Simulation summary

With PBEsol, we obtain for Ag$_3$InGa$_2$Se$_6$ (#12) a V/N of 20 A^3/atom.
With HISS, we obtain for Bi substituting for Te in Rb2KTeH (P4/mmm) (1 in 8) a calculated maximum bandgap in the neighbourhood of the Fermi energy of 1.513 eV, a calculated energy of the lowest unoccupied state relative to the highest occupied state of 1.172 eV, a net spin magnetic moment per cell of 1 μ_B and a highest spin moment of any atom of 0.688 μ_B.
Calculations on the (11-20) surface of MnCo3 (P-6m2) (6.1 Å film) with r²SCAN yield an E$_{vac}$ − E$_F$ of 4.2 eV.
With PBEsol+DMFT, we obtain for a (100)-oriented surface of CaMnFeSi$_2$ (#119) (3.8 Å thick film) a max. long-lived d moment (PM state) of 3.428 μ_B and a largest equal-time local magnetic moment of any d shell of 3.585 μ_B.
With HISS, we obtain for a (10$\bar{1}$1)-oriented film of SrZn$_2$ (ca. 14 Å thick) an E$_{vac}$ − E$_F$ of 2.6 eV.
With GW (G0W0@r2SCAN), we obtain for a sheet of Ga4TeSeS2 (Pm) (1 layer) a calculated smallest direct gap of 3.086 eV.
Calculations on a (100)-oriented surface of SnGe$_4$C (#119) (hydrogen-terminated film, 7.6 Å thick) with PBEsol+D3(BJ) (remark: doubtful: it includes the strain energy of another functional's geometry) yield a surface energy referenced to the bulk and molecular H$_2$ of 0.044 J m-2.
With r²SCAN, we obtain for P$_{\mathrm{Bi}}$ in CaMg$_2$AsBi (#156) (1 in every 9 substituted) a unit-cell parameter a of 4.521 Å, a lattice parameter c of 7.378 Å, a mean distance between the dopant and its 7 nearest neighbours of 2.855 Å and a relative change in volume per atom of -1.786 %.